Calculated properties

Crystal & Space group & Case & Method & Remark & Result & measured \\
\hline
Co4FePt3 & I4/mmm & - & GGA-PBE & doubtful & spin polarization P close to the Fermi level -73.55 % & - \\
cubic MnZn$_{2}$Si & No. 225 & under an applied pressure of 12 GPa & GGA-PBEsol & - & spin polarization P close to the Fermi level -40.73 %; maximum local spin moment 3.084 Bohr magnetons & - \\
monoclinic Co$_{4}$B$_{3}$ & No. 15 & under an applied pressure of 7.5 GPa & GGA-PBEsol & - & spin polarization P close to the Fermi level -15.86 %; maximum local spin moment 0.199 Bohr magnetons & - \\
GdCuAs2 & P4/nmm & - & r2SCAN+D4 & doubtful & spin polarization P close to the Fermi level 1.06 % & - \\
tetragonal AlRuCe$_{2}$O$_{6}$ & No. 123 & - & GGA-PBEsol & - & spin polarization P close to the Fermi level 81.98 %; maximum local spin moment 0.802 Bohr magnetons & - \\
rhombohedral AlVO$_{3}$ & No. 148 & (0001) biaxial strain, ε = -1.5% & GGA-PBE & - & spin polarization P close to the Fermi level 99.55 %; maximum local spin moment 1.596 Bohr magnetons & - \\
tetragonal GaTiLa$_{2}$O$_{6}$ & No. 123 & under an applied pressure of 5 GPa & GGA-PBEsol & doubtful & spin polarization P close to the Fermi level 52.42 % & - \\
Cr2Te3 & P-31c & - & GGA-PBEsol & - & spin polarization P close to the Fermi level 53.57 %; maximum local spin moment 3.056 Bohr magnetons & ordered moment = 2.1 μB (for Cr, neutron diffraction) \\
AgCuCoAl & F-43m & at 10 GPa & GGA-PBE & doubtful & spin polarization P close to the Fermi level 2.81 %; maximum local spin moment 0.363 Bohr magnetons & - \\
tetragonal SnFe$_{2}$PbO$_{6}$ & No. 123 & under an applied pressure of 6 GPa & GGA-PBEsol & doubtful & spin polarization P close to the Fermi level 0.42 % & - \\
Fe3GaN & Pm-3m & - & GGA-PBEsol & - & spin polarization P close to the Fermi level -13.20 %; maximum local spin moment 1.581 Bohr magnetons & - \\
monoclinic VTiO$_{4}$ & No. 7 & (010) biaxial strain, ε = +3% & PW91 & doubtful: the average over energy may be far from the value at the Fermi level itself, and can even change the other way & spin polarization P close to the Fermi level 94.89 % & - \\